Simulation summary

Task: estimate the vdW-DF result for the (010) surface of La6GeTe5 (C2/m) (20.2 Å film).
Answer: workfunction 2.69 eV

Task: estimate the r2SCAN result for the (100) surface of LaCuIrGe2 (I-4m2) (6.3 Å film).
Answer: workfunction 3.61 eV

Task: estimate the r2SCAN result for a (001) film of BaIrAs2 (about 11 Å thick (on the ordered crystal's own axes)).
Answer: workfunction 3.28 eV

Task: estimate the vdW-DF-C09 result for intermetallic Y6Rh5Ga(001) (Immm, orthorhombic) (14.5-Å-thick slab).
Answer: workfunction 2.90 eV

Task: estimate the r2SCAN result for intermetallic Fe3CoNi(11-20) (R3m, rhombohedral) (4.9-Å-thick slab) (remark: not the ground state).
Answer: workfunction 4.16 eV

Q: What does r²SCAN+SOC give for intermetallic Zr3NbBi(001) (C2/m, monoclinic) (11.0-Å-thick slab)?
A: The workfunction is 4.06 eV.

Task: estimate the optB86b-vdW result for intermetallic YRhPdZn(110) (F-43m, cubic) (4.5-Å-thick slab).
Answer: workfunction 3.56 eV

Q: What does r²SCAN+SOC give for intermetallic CuSn2(311) (Fm-3m, cubic) (9.6-Å-thick slab)?
A: The workfunction is 4.24 eV.

Q: What does PBEsol give for intermetallic PdIn4(101) (P4/nbm, tetragonal) (6.4-Å-thick slab)?
A: The workfunction is 4.17 eV.

Task: estimate the r2SCAN result for intermetallic Ni3Cu(100) (Imm2, orthorhombic) (7.4-Å-thick slab).
Answer: workfunction 4.29 eV

Q: What does r2SCAN give for the (110) surface of MgTiIrGa (F-43m) (19.7 Å film)?
A: The workfunction is 3.99 eV.

Task: estimate the HSEsol result for the (010) facet of yttrium iridium silicide YIrSi (Pnma, orthorhombic) (8.4-Å-thick slab).
Answer: workfunction 3.72 eV

Q: What does r2SCAN give for the (100) facet of ruthenium boride RuB (Immm, orthorhombic) (4.3-Å-thick slab)?
A: The workfunction is 4.59 eV.

Task: estimate the PBEsol result for intermetallic TiAl2(010) (Pmmn, orthorhombic) (7.5-Å-thick slab).
Answer: workfunction 4.06 eV

Q: What does r²SCAN+rVV10 give for the V_{Se}^{0} defect (site 6 of 6) in a sheet of Hf3ZrS2Se6 (36 atoms/cell)?
A: The workfunction is 4.82 eV.

Q: What does HSE06 give for intermetallic La5AgZn4(110) (P4/mmm, tetragonal) (7.9-Å-thick slab) (remark: doubtful: the cells may differ in a second way, such as a distortion that only some of them made, so their differences needn't come from the stated change)?
A: The workfunction is 3.08 eV.

Task: estimate the r2SCAN result for intermetallic Pt7Ag5(100) (P2/m, monoclinic) (11.9-Å-thick slab).
Answer: workfunction 5.18 eV

Q: What does vdW-DF-C09 give for a film with its surfaces parallel to the (100) planes of intermetallic NiAu2In (approximately 8 Å in thickness, {110}-oriented in the parent tetragonal frame, silver in place of the outermost indium)?
A: The workfunction is 4.77 eV.

Task: estimate the r2SCAN result for intermetallic Ta3NbV(010) (C2/m, monoclinic) (9.1-Å-thick slab).
Answer: workfunction 4.76 eV

Q: What does MS-B86bl give for intermetallic MgLa2Y(110) (P4mm, tetragonal) (7.8-Å-thick slab)?
A: The workfunction is 2.90 eV.

Q: What does HSE06 give for the (001) surface of Ti2Rh (Cmcm) (10.9 Å film)?
A: The workfunction is 4.40 eV.

Q: What does PBEsol give for PoSe3(001) (Im-3m, cubic) (17.6-Å-thick slab)?
A: The workfunction is 4.93 eV.

Task: estimate the PBEsol result for the (11-20) surface of BaIr (P63/mmc) (7.9 Å film).
Answer: workfunction 2.72 eV

Q: What does r2SCAN give for the (101) surface of rutile VO2 (P42/mnm) (7.2 Å film)?
A: The workfunction is 5.13 eV.
As measured, VO2 (P21/c) has a work function of 4.81 eV.

Q: What does r2SCAN give for intermetallic SrCa2Au3(110) (P4/mmm, tetragonal) (5.1-Å-thick slab)?
A: The workfunction is 2.51 eV.

Task: estimate the PBEsol result for intermetallic Fe2Ir5Ni2(100) (C2/m, monoclinic) (10.5-Å-thick slab) (remark: not the ground state).
Answer: workfunction 5.17 eV

Q: What does vdW-DF-cx give for a film with its surfaces parallel to the (010) planes of intermetallic Ir2Pt (~12 Å thick, outermost Ir replaced by Cu)?
A: The workfunction is 5.20 eV.

Task: estimate the r²SCAN+rVV10 result for SrCo2GeP(100) (I4mm, tetragonal) (3.8-Å-thick slab).
Answer: workfunction 4.39 eV

Q: What does r2SCAN give for intermetallic CaMgLa2(110) (P4/mmm, tetragonal) (5.7-Å-thick slab)?
A: The workfunction is 3.07 eV.

Task: estimate the vdW-DF-C09 result for MgY3Pd2CuAl2(010) (Amm2, orthorhombic) (6.2-Å-thick slab).
Answer: workfunction 2.58 eV

Task: estimate the PBEsol result for the (001) facet of hafnium titanium nitride HfTi4N4 (I4/m, tetragonal) (8.4-Å-thick slab).
Answer: workfunction 2.92 eV

Q: What does r²SCAN+D3(BJ) give for intermetallic Nb8V2Mo(110) (C2/m, monoclinic) (8.7-Å-thick slab)?
A: The workfunction is 3.88 eV.